| crystal | case | theory | remark | result |
|---|---|---|---|---|
| single N-for-O substitution in an amorphous oxide with cation composition In:Ga:Zn = 2:1:2 | charge -1, as a nitride ion, with N bonded to Zn at 1.96 Å, Zn at 1.97 Å, In at 2.10 Å, In at 2.12 Å | r2SCAN | a learned potential made the glass | highest harmonic wavenumber of the defect's atoms, with the host held 681 cm-1; Bader charge of that N -1.51 e |
| F_O in a-InGaZnO4 | charge +1, as a fluoride ion, with F bonded to Ga at 2.04 Å, Ga at 2.13 Å, In at 2.27 Å | r2SCAN | a learned potential made the glass | highest harmonic wavenumber of the defect's atoms, with the host held 357 cm-1; Bader charge of that F -0.80 e |